Formula, System, Functional, Remark, ¹⁷O C_Q [MHz]
a-InGaZnO₄, "O atom (bonded to 1 In, 1 Ga and 1 Zn; 2.23 Å from the defect) at interstitial H (charge +1; as a hydroxyl; nearest metals Zn at 2.4 Å, Ga at 2.5 Å, In at 2.8 Å, In at 2.9 Å and Zn at 2.9 Å)", HSE06 on r2SCAN geometries, such values missed their lab check; a learned potential made the glass; includes a lasting rearrangement of the glass, 5.42